DFT results

Q: What does LAK on r2SCAN geometries give for an In atom (bonded to 5 O at 2.03 to 2.22 Å) in InGaZnO4 in the amorphous state (undefected host, quenched structure no. 1) (remark: such values missed their lab check, which had only other elements; a learned potential made the glass)?
A: The nuclear quadrupole interaction constant C_Q(¹¹⁵In) is 183 MHz.